First-principles data

ordered Ge₀.₂₅Si₀.₇₅O₂ in Cmmm, no. 65, +2.25% shear, axes [010] and [001] by rSCAN => calculated min. direct gap 4.634 eV